| Compound | Space group | Theory | Remark | Result |
|---|---|---|---|---|
| N4Ti2V | No. 227 | r2SCAN meta-GGA | - | rigidity modulus 122 GPa; elastic modulus (E) 317 GPa |
| Mn3InGaAs4 | Pm | r2SCAN+rVV10 | the magnetic order is undecided | magnetic moment per atom 1.22 μ_B/atom |